{"formula": "ZnInGaO4", "sg": "R3m", "case": "Be on Ga's site, ordered model, charge -1, no free-carrier scattering, averaged over directions", "xc": "HSE06 (partly with r2SCAN force constants) + T-matrix and Boltzmann transport", "remark": "the same calculation in r2SCAN missed its lab check on dopants that give free carriers; the defect's scattering is probably a little low; the real, disordered material conducts heat much less well", "lattice thermal conductivity at 300 K (1e17 defects/cm³) [W/(m K)]": 25.4, "lattice thermal conductivity at 300 K (1e18 defects/cm³) [W/(m K)]": 25.3, "lattice thermal conductivity at 300 K (1e19 defects/cm³) [W/(m K)]": 24.9, "lattice thermal conductivity at 300 K (1e20 defects/cm³) [W/(m K)]": 21.7, "lattice thermal conductivity at 300 K (1e21 defects/cm³) [W/(m K)]": 13.2}
{"formula": "gas-phase dissociation Hguan → CH3CHNC(N(CH3)2)NHCH(CH3)2 + CH3", "case": "parent molecule: N,N'-diisopropyl-N'',N''-dimethylguanidine", "xc": "PBE0-D3(BJ)//ωB97X-D3(BJ)", "remark": "not checked against measurements", "bond dissociation energy at 0 K [eV]": 3.06}
{"formula": "HF-mediated Y–O bond scission in the Y2O3 model cluster YCl2(H2O)-OY(OH)2(H2O) in water", "case": "3 extra explicit H2O, [etchant] = 1 M, incoming ligand coordinates to the metal first", "xc": "LC-ωPBE-D3(BJ)/SMD//B3LYP-D4", "remark": "this method missed its lab check; the metal has fewer neighbors than in many solids, so may react far more easily than its film; the metal may hold too few waters; ωB97M-V's barriers on metals are below measured ones; forms with a further bridge, which can be much lower, were left out", "Gibbs energy barrier at 25 °C (largest rise from the reactants or any minimum reached first) [kJ/mol]": 41.2, "log10 of the Eyring rate per bond in s⁻¹ (25 °C, 1 mol/L of etchant)": 5.6}
{"formula": "SiH3 on acac-precovered Rh(111) (1.3 acac/nm²)", "case": "1.57 nm² cell, acac: acetylacetonate", "xc": "rev-vdW-DF2", "remark": "a bond is so stretched that an adsorbate may be little more than its pieces; an adsorbed state may be short-lived", "net Bader charge on the adsorbate [e]": 0.81, "work function change on adsorption [eV]": -0.16, "highest harmonic wavenumber of the adsorbate [cm-1]": 2122}